crystal, system, method, result
gaseous SiHF2⁺, "singlet, cation of: difluorosilyl radical", ωB97X-D3(BJ), r(Si-H) 1.457 Å; r(Si-F) (center to ligand) 1.530 Å; angle F-Si-F 118 degrees; F–Si–H valence angle 121 degrees
gas-phase abstraction pathway from SiH4 + OH to SiH3 + H2O, -, ωB97X-D3(BJ), distance between the Si and H atoms of the reacting bond in the first reactant 1.48 Å; MBO(Si–H) for the reacting bond in the first reactant 0.96; q_Hirshfeld(Si) in the first reactant 0.29 e
gaseous SiH2Br2⁻, "doublet, anion of: dibromosilane", ωB97X-D3(BJ), r(Si-H) (center to ligand) 1.489 Å; r(Si-Br) (center to ligand) 2.469 Å; angle Br-Si-Br 162 degrees; Br–Si–H valence angle 95 degrees; angle H-Si-H 108 degrees
gaseous SiH3(OH), name: silanol, ωB97X-D3(BJ), r(Si-H) (center to ligand) 1.478 Å; r(Si-O) 1.652 Å; smallest H–Si–H valence angle 108 degrees; θ_max(H–Si–H) 110 degrees; smallest angle subtended at silicon by its hydrogen and oxygen neighbours 106 degrees; widest H–Si–O angle 112 degrees
"intermediate in the aqueous cleavage of the Si-H bond of Si-H at a corner of a ten-atom cage cut from silicon and capped with H, as on a (111) face (a cluster model of silicon) by OH⁻", "3 further explicit waters, etchant at 1 mol/L, associative path; at this point: adduct", B3LYP-D4/C-PCM, Si-H bond distance (bond to the leaving group) 1.491 Å; new Si–O bond length 1.783 Å; angle between the newly bound group and the leaving group at the reaction center 98 degrees
second transition state in the aqueous cleavage of the Si-H bond of Si(SiH3)F2-H (a cluster model of silicon) by HF2⁻, "3 further explicit waters, etchant at 1 mol/L, associative path; at this point: Si-F forms and H transfer", B3LYP-D4/C-PCM, Si-H bond distance (bond to the leaving group) 1.485 Å; modulus of the imaginary frequency ω_i 188 1/cm; Si-F distance (forming bond) 2.234 Å; entering group–reaction centre–leaving group angle 79 degrees
transition state in the aqueous oxidation of the Si-H bond of Si(GeH3)3-H (a cluster model of SiGe) by peracetic acid, "3 further explicit waters, etchant at 1 mol/L, one-step oxidation; at this point: Si-O forms, H-O forms, Si-H breaks, O-O breaks and H transfer", B3LYP-D4/C-PCM, Si-H bond distance (bond to the leaving group) 1.590 Å; modulus of the imaginary frequency ω_i 775 1/cm; Si-O distance (forming bond) 2.941 Å; entering group–reaction centre–leaving group angle 5 degrees
the first transition state in the aqueous oxidation of the Si-H bond of Si(OSiH3)3-H (a cluster model of silicon's native oxide) by H2O2 with HF, "3 further explicit waters, etchant at 1 mol/L, its parts already together, multistep oxidation; at this point: Si-O forms and H transfer", B3LYP-D4/C-PCM, Si-H bond distance (bond to the leaving group) 1.470 Å; modulus of the imaginary frequency ω_i 130 1/cm; Si-O distance (forming bond) 2.164 Å; entering group–reaction centre–leaving group angle 76 degrees